Calculated properties

Calculations on Ga2AlP3 [I-4m2] with HSE06@PBE yield a calculated min. direct gap of 2.537 eV.
Calculations on ordered ZnS₀.₇₅Te₀.₂₅ [Cm] with DFT (PBE) yield a V/N of 22.5 A^3/atom.
With PBE+D3(BJ), we obtain for RbTlBi2O4 [C2] (+2% uniaxial strain along [100], other dimensions held) (remark: doubtful: the k-points may have missed a band edge, or a crossing of bands) an effective mass of electrons of 0.67 m_e.
Calculations on Sn₂AuPdAg₄ [Pm] with SevenNet-l3i5 (machine-learned potential) yield a bulk modulus B of 93 GPa.